{"formula": "interstitial H near the interface of SiO2 on Si0.75Ge0.25(001) strained to Si", "case": "3.9 Å into the Si0.75Ge0.25 from interface 2, 2 Si neighbours at charge +1, 1 Si at charge -1", "xc": "r2SCAN", "remark": "one site in one model; shallow levels aren't counted", "lowest-energy charge state with the Fermi level at the Si0.75Ge0.25 valence band edge [e]": 1, "lowest-energy charge state with the Fermi level at the Si0.75Ge0.25 CBM [e]": -1}
{"formula": "interstitial hydrogen near the interface of a HfO2/SiO2 stack on Si0.75Ge0.25(001) strained to the Si lattice", "case": "1.0 Å into the Si0.75Ge0.25 from interface 1, the upper (001) face of Si0.75Ge0.25 against SiO2, bonded to 2 Si at charge +1, bonded to 1 Si at charge -1", "xc": "TASK", "remark": "one site in one model; shallow levels aren't counted; probably a metastable form; its depth differs with its charge", "lowest-energy charge state with the Fermi level at the Si0.75Ge0.25 valence band edge [e]": 1, "lowest-energy charge state with the Fermi level at the Si0.75Ge0.25 CBM [e]": -1}